PBEsol run on La2IrPd [Amm2] (remark: doubtful: two programs disagree under PBEsol; without LO-TO splitting) finished: highest phonon wavenumber at q = 0 (without LO–TO splitting) = 137 cm^-1
r²SCAN+rVV10 run on B20 NiSi [P213] finished: density of states within about 0.2 eV of the Fermi energy = 0.311 states/eV per atom
LDA run on Hf2PtS4Se2 [P3m1] finished: volume = 20.7 A^3/atom
PBEsol run on Mg4AuAg2 intermetallic [R-3m] finished: lowest ω_opt(Γ) (< 0 if imaginary) = 66.55 cm^-1, phonon-limited basal-plane resistivity at 300 K = 5.172 μΩ cm, c-axis electron-phonon resistivity at 300 K = 10.38 μΩ cm, electron-phonon coupling strength λ = 0.191, mean free path of electrons at 300 K = 24.82 nm
r²SCAN run on NbWCuAl3 intermetallic [R3m] (remark: without LO-TO splitting) finished: highest phonon wavenumber at q = 0 (without LO–TO splitting) = 569 cm^-1
r²SCAN run on cobalt tantalum oxide CoTaO3 [R-3] (remark: doubtful) finished: electron band mass = 2.15 m0
PBEsol run on SrPt3O6 [Cmmm] finished: formation energy from the elements = -1.11 eV/atom
LDA run on Si3Ge2Sn [P3m1], -1.6% uniaxial deformation along [0001] finished: density of states within about 0.2 eV of the Fermi energy = 0.055 states/eV per atom